Calculated properties

Calculations on substitutionally In-doped MgZnO$_2$ (Pmc21, 6.25% of Zn sites, 1.3×10²¹ cm⁻³) (ordered alloy, neutral dopants in a periodic supercell, undoped r2SCAN lattice parameters, without SOC) with LAK on r²SCAN geometries (remark: the same calculation in HSE06 missed its lab check) yield a m*$_{opt}$ along a (rigid-band model of the undoped host at the same electron density) of 0.496 m0, a m*$_{opt}$ along b (rigid-band model of the undoped host at the same electron density) of 0.514 m0 and a rigid-band optical mass m*$_{opt}$ along c of the undoped crystal at matched electron density of 0.505 m0. With r²SCAN, we obtain for MgZnO$_2$ (Pmc2₁) with Ce replacing 3.12% of the Mg atoms, a dopant density of 6.6×10²⁰ cm⁻³ (ordered alloy, neutral dopants in a periodic supercell, undoped r2SCAN lattice parameters, without SOC) (remark: the same calculation in HSE06 missed its lab check) a m*$_{opt}$ along a (rigid-band model of the undoped host at the same electron density) of 0.429 m0, a m*$_{opt}$ along b (rigid-band model of the undoped host at the same electron density) of 0.448 m0 and a rigid-band optical mass m*$_{opt}$ along c of the undoped crystal at matched electron density of 0.439 m0.